Simulation summary

At the r²SCAN level, Ti₆Ge₂Si (No. 189) shows a volume-normalized absorption cross section of a small nanosphere in water (400–700 nm) of 14 μm²/μm³ and a volume-normalized absorption cross section of a small nanosphere in water (700–1350 nm) of 4.2 μm²/μm³.
According to r²SCAN, Co₂CrGa (No. 123) has a volume-normalized absorption cross section of a small nanosphere in water (400–700 nm) of 8.7 μm²/μm³ and a volume-normalized absorption cross section of a small nanosphere in water (700–1350 nm) of 4.4 μm²/μm³.
According to r²SCAN, NaTl (No. 194) has a volume-normalized absorption cross section of a small nanosphere in water (400–700 nm) of 17 μm²/μm³ and a volume-normalized absorption cross section of a small nanosphere in water (700–1350 nm) of 3.5 μm²/μm³.
At the r²SCAN level, Ca₄IrZn (No. 15) shows a volume-normalized absorption cross section of a small nanosphere in water (400–700 nm) of 37 μm²/μm³ and a volume-normalized absorption cross section of a small nanosphere in water (700–1350 nm) of 6.2 μm²/μm³.